DFT results

- Mo$_2$La$_2$C$_3$ (C2/m): GGA-PBEsol formation energy -0.2 eV/atom